r²SCAN gives ZrAuAl [P-6m2, hexagonal] an incompressibility of 135 GPa.
r²SCAN gives WFeSi [Cmcm, orthorhombic] an incompressibility of 269 GPa.